Calculated properties

Within r2SCAN+rVV10, the 121Sb Mössbauer resonance in Cs1 Sb1 Se2 [P21/c, monoclinic] is found to have an antimony isomer shift referenced to InSb of -4.30 mm/s, an eQV_zz(Sb) of 9.98 mm/s, an electric field gradient (EFG) V_zz at antimony nuclei of -22.8 ×10²¹ V/m² and an antimony electric field gradient (EFG) asymmetry parameter of 0.73.

In3 Pd12 Ta1 [P4/mmm, tetragonal] was studied in r²SCAN, where its shear elastic modulus equals 63.8 GPa, its Young's modulus E equals 170 GPa, its Poisson ratio equals 0.33, its density equals 11.8 g/cm3, its bulk modulus equals 171 GPa and its universal anisotropy factor A_U equals 0.62.

Br6 Mn2 Rb1 [C2/m, monoclinic] was studied in r2SCAN+U+rVV10, where its NN Mn–Br separation equals 2.48 Å and its NN Rb–Br separation equals 3.39 Å.

Ag1 Ga3 Y4 [P4/mmm, tetragonal] was studied in r²SCAN, where its 4d orbital population per Y atom (occupied states) equals 2.1, its yttrium 4d band centre (filled states only, Fermi level at zero) equals -2.15 eV, its 4d orbital population per Ag atom (occupied states) equals 9.7, its silver 4d band centre (filled states only, Fermi level at zero) equals -5.27 eV, its 4s orbital population per Ga atom (occupied states) equals 1.2 and its gallium 4s band centre (filled states only, Fermi level at zero) equals -6.39 eV.

Within r2SCAN+U+rVV10, Fe2 I8 In1 [Cm, monoclinic] is found to have a ΔH_f of -0.37 eV/atom.

Within r²SCAN, Mn12 P7 Sr2 [P-6, hexagonal] is found to have an average volume of strontium atoms by Bader partitioning of 16.3 Å^3, an average volume of manganese atoms by Bader partitioning of 12.1 Å^3 and an average volume of phosphorus atoms by Bader partitioning of 20.0 Å^3.

Within r²SCAN, KY(NH2)4 [C2/c] is found to have a splitting of the top two valence bands of 0.00 eV.

Rb3TlTe2 [Ibam] was studied in r2SCAN+rVV10, where its average net Bader charge per Rb atom equals 0.76 e, its average net Bader charge per Tl atom equals 0.28 e and its average net Bader charge per Te atom equals -1.28 e.